Calculated properties

- hexagonal Ni2In (P63/mmc), under 6 GPa pressure: PBEsol (remark: doubtful: the average over energy may be far from the value at the Fermi level itself, and can even change the other way) N(E) within ~0.2 eV of EF 0.649 states/eV per atom
- ScNiZn2 (Fm-3m): PW91 N(E) within ~0.2 eV of EF 0.496 states/eV per atom, average band velocity magnitude at EF 4.871 10⁵ m/s
- MoNbS4 (P-6m2): PBE+D3(BJ) N(E) within ~0.2 eV of EF 0.430 states/eV per atom
- yttrium disilicide (P6/mmm): vdW-DF2 N(E) within ~0.2 eV of EF 0.623 states/eV per atom, average band velocity magnitude at EF 6.532 10⁵ m/s